[r²SCAN+rVV10] Zn2CaAs2 (P-3m1): calculated band gap = 0.89 eV
[r2SCAN meta-GGA] WHfF3 (Pmmm): calculated band gap = 0.00 eV
[HSE06 hybrid DFT] Mn2RbI5 (C2): calculated band gap = 4.31 eV
[HSE06 hybrid DFT] Cl6O4F8 (P-1): calculated band gap = 3.05 eV
[r2SCAN meta-GGA] ReTiP (Ima2): calculated band gap = 0.00 eV
[HSE06 hybrid DFT] BaO (P-6m2): calculated band gap = 3.48 eV [experiment: BaO (Fm-3m): band gap = 4.2 eV (single crystal)]
[HSE06 hybrid DFT] Cs2Li4Te2Se (I4/mmm): calculated band gap = 3.08 eV
[HSE06 hybrid DFT] KMnAs (P4/nmm): calculated band gap = 1.77 eV